Compound  Space group  Functional  Result
tetragonal CuMg2InS4  I-42m  DFT (r2SCAN)  field gradient Vzz (S) 7.48 ×10²¹ V/m²; field gradient's asymmetry (S) 0.27; quadrupole coupling size (S) 12.6 MHz; highest NQR line (S) 6.35 MHz
Mg2SnN  R-3m  DFT (r2SCAN)  nearest neighbours (Mg–N) 2.12 Å; nearest neighbours (Sn–Sn) 3.23 Å
monoclinic ScCr6GaGe5  Pm  DFT (r2SCAN)  field gradient Vzz (Sc) 0.98 ×10²¹ V/m²; field gradient's asymmetry (Sc) 0.15; quadrupole coupling size (Sc) 5.21 MHz; highest NQR line (Sc) 1.11 MHz; field gradient Vzz (Ga) -14.0 ×10²¹ V/m²; field gradient's asymmetry (Ga) 0.22
monoclinic Ba2In2Bi2P  C2/m  r2SCAN+rVV10  interband ε2 (3 eV) 12; interband ε2 (5 eV) 6.4
cubic Eu4Bi3  I-43d  r2SCAN+rVV10  states at the Fermi level 1.36 per eV per atom
orthorhombic MgPd3Au2  Cmmm  DFT (r2SCAN)  absorption of a small sphere in water (400 to 700 nm) 21 μm²/μm³; absorption of a small sphere in water (700 to 1350 nm) 5.8 μm²/μm³
orthorhombic Hf4InSn  Cmmm  DFT (r2SCAN)  volume 22.0 Å³ per atom
Ni5SnAs  P4/mmm  DFT (r2SCAN)  resistivity times mean free path along worst axis 12.5 ×10⁻¹⁶ Ω m²
orthorhombic TlCdMoF7  Cmcm  r2SCAN+U  quadrupole coupling size (Mo) 8.00 MHz; highest NQR line (Mo) 2.37 MHz
triclinic CePt5Sb  P-1  DFT (r2SCAN)  net moment 0.00 μB per atom
hexagonal LuNbN2  P63/mmc  DFT (r2SCAN)  electron density of states mass 1.0 m_e; effective density of conduction states at 300 K 2.7e+19 per cm³; distance to the next conduction band 0.00 eV; hole mass 0.10 m_e; hole density of states mass 0.17 m_e; effective density of valence states at 300 K 1.7e+18 per cm³
hexagonal LaCo2  P6/mmm  DFT (r2SCAN)  mean interband ε2 from 800 to 2500 nm 29